Compound; Space group; System; Functional; Volume per atom [Å³/atom]
titanium orthosilicate (TiSiO4); Cmmm; +1.6% biaxial strain in the (010) plane; rigid-ion Morse (force field); 9.6